First-principles data

Formula & Space group & Case & Method & Remark & Result \\
\hline
Hf5Si4Ti & No. 83 & - & r²SCAN & - & density of states within about 0.4 eV of the Fermi energy 0.666 states/eV per atom; mixing enthalpy with respect to P4/mbm Hf3Si2 and P4/mbm Ti3Si2 -0.688 meV per atom \\
Hf4NiSn & No. 124 & - & HSE & - & density of states within about 0.4 eV of the Fermi energy 0.751 states/eV per atom \\
Pd8Zn2As & Immm & - & GGA-PBEsol & - & density of states within about 0.4 eV of the Fermi energy 0.483 states/eV per atom \\
Hf2TlC & P63/mmc & B substituting for C, 1 in 8 & r²SCAN & - & density of states within about 0.4 eV of the Fermi energy 0.283 states/eV per atom \\
Co2PdNi & P3m1 & Cu substituting for Pd (next to 3 Co and 9 Pd), 25% Cu & OFR2 & doubtful: the average over energy may be far from the value at the Fermi level itself, and can even change the other way & density of states within about 0.4 eV of the Fermi energy 0.994 states/eV per atom \\
C5Hf3Ti2 & No. 71 & point defect Vac_Hf^0 (site 2 of 2), cell size N_atoms = 30 & GGA-PBEsol & - & density of states within about 0.4 eV of the Fermi energy 0.279 states/eV per atom \\
B2NiTi2 & No. 127 & - & mBEEF & - & density of states within about 0.4 eV of the Fermi energy 0.543 states/eV per atom \\
AgIr2Mg6 & No. 164 & - & rev-vdW-DF2 & - & density of states within about 0.4 eV of the Fermi energy 0.382 states/eV per atom \\
AuBaGe & No. 198 & point defect Pt_Au, doped with 25% platinum & HSE & - & density of states within about 0.4 eV of the Fermi energy 0.392 states/eV per atom \\
Cu5La4Y & No. 123 & point defect K_La (14-fold site), doped with 12.5% potassium & HSE & - & density of states within about 0.4 eV of the Fermi energy 0.723 states/eV per atom \\
CoMg2RuSb2 & No. 15 & point defect Fe_Co, substitution level 1/4 & GGA-PBEsol & - & density of states within about 0.4 eV of the Fermi energy 0.613 states/eV per atom; spin polarization ratio near the Fermi energy -2.41 %; total spin magnetic moment of the cell 2.227 μB; largest local spin magnetic moment μ_spin 1.327 μB \\
CoNi2Sn4 & R-3m & Mn substituting for Ni, 1 in 8 & SOGGA & - & density of states within about 0.4 eV of the Fermi energy 0.606 states/eV per atom; spin polarization ratio near the Fermi energy -3.22 %; largest local spin magnetic moment μ_spin 2.546 μB \\
CuGeMn2 & No. 123 & point defect H_i^0, cell size N_atoms = 32 & GGA-PBEsol & - & density of states within about 0.4 eV of the Fermi energy 0.590 states/eV per atom; spin polarization ratio near the Fermi energy -8.71 %; total spin magnetic moment of the cell 39.16 μB; largest local spin magnetic moment μ_spin 2.487 μB \\
AlCu3Pt & No. 160 & point defect Vac_Cu^0 (next to 3 Al and 9 Cu), cell size N_atoms = 35 & r2SCAN-L & - & density of states within about 0.4 eV of the Fermi energy 0.403 states/eV per atom \\
Pa & I4/mmm & - & GAM & - & density of states within about 0.4 eV of the Fermi energy 2.771 states/eV per atom \\
Au5Ba2Pt5 & No. 47 & - & TM & - & density of states within about 0.4 eV of the Fermi energy 0.471 states/eV per atom \\
Al9Ru2Y3 & No. 71 & point defect Ge_Al (8-fold site), substitution level 1/18 & GGA-PBEsol & - & density of states within about 0.4 eV of the Fermi energy 0.397 states/eV per atom \\
PtS6Ta2 & No. 12 & point defect Sb_S (site 2 of 3), substitution level 1/18 & rVV10 & - & density of states within about 0.4 eV of the Fermi energy 0.245 states/eV per atom \\
Br6CuPd & No. 12 & - & rev-vdW-DF2 & - & density of states within about 0.4 eV of the Fermi energy 0.557 states/eV per atom \\
Y2Pt5Cu5 & Pmmm & neutral H interstitial, 24-atom cell & HSE & - & density of states within about 0.4 eV of the Fermi energy 0.252 states/eV per atom \\
Cu4In2ScTi & No. 123 & point defect Vac_Sc^0, cell size N_atoms = 32 & HSE & - & density of states within about 0.4 eV of the Fermi energy 0.294 states/eV per atom \\
Pt5Sr & No. 191 & point defect Co_Pt (6-fold site), substitution level 1/30 & r2SCAN+rVV10 & - & density of states within about 0.4 eV of the Fermi energy 0.685 states/eV per atom; spin polarization ratio near the Fermi energy -7.98 %; largest local spin magnetic moment μ_spin 2.116 μB \\
Hf4N2SZn & No. 187 & point defect O_N, substitution level 1/8 & vdW-DF3-opt1 & - & density of states within about 0.4 eV of the Fermi energy 0.339 states/eV per atom \\
GaMgNiRu & No. 216 & point defect Ni_Ga^0, cell size N_atoms = 32 & OFR2 & - & density of states within about 0.4 eV of the Fermi energy 0.578 states/eV per atom \\
O4V2Zn & No. 227 & point defect Pt_V, substitution level 1/8 & r²SCAN & not the ground state & density of states within about 0.4 eV of the Fermi energy 0.406 states/eV per atom; spin polarization ratio near the Fermi energy 73.19 %; total spin magnetic moment of the cell 13.91 μB; largest local spin magnetic moment μ_spin 1.890 μB \\
Ag2Ca3Pd2Sr & No. 115 & - & SOGGA & - & density of states within about 0.4 eV of the Fermi energy 0.473 states/eV per atom \\
Al8Ni & No. 139 & point defect Vac_Al^0 (next to 10 Al and 2 Ni), cell size N_atoms = 27 & vdW-DF-cx & doubtful & density of states within about 0.4 eV of the Fermi energy 0.458 states/eV per atom \\
Fe5Sb4 & No. 87 & point defect Fe_i^0, cell size N_atoms = 27 & r²SCAN & - & density of states within about 0.4 eV of the Fermi energy 0.591 states/eV per atom; spin polarization ratio near the Fermi energy -23.56 %; total spin magnetic moment of the cell 39.37 μB; largest local spin magnetic moment μ_spin 2.765 μB \\
AuPd5 & No. 12 & point defect Au_Pd^0 (site 3 of 3), cell size N_atoms = 36 & r2SCAN+SOC & - & density of states within about 0.4 eV of the Fermi energy 1.433 states/eV per atom \\
L21 Co2FeGe & - & point defect Mo_Fe, substitution level 1/8 & r²SCAN & - & density of states within about 0.4 eV of the Fermi energy 0.243 states/eV per atom; spin polarization ratio near the Fermi energy 23.54 %; total spin magnetic moment of the cell 46 μB; largest local spin magnetic moment μ_spin 3.113 μB \\
BiPd5Se & No. 123 & point defect Vac_Bi^0, cell size N_atoms = 28 & r²SCAN & doubtful: the average over energy may be far from the value at the Fermi level itself, and can even change the other way & density of states within about 0.4 eV of the Fermi energy 0.576 states/eV per atom \\
HfLa2Pt4Sc2Zr & No. 21 & - & HSE & - & density of states within about 0.4 eV of the Fermi energy 0.697 states/eV per atom; VRH shear modulus G 27.73 GPa; E_VRH 76.82 GPa; maximum zone-centre vibrational frequency of the computational cell 269.7 cm^-1; Poisson's ratio νH in the Hill approximation 0.385; polycrystalline longitudinal sound velocity 3.810 km/s \\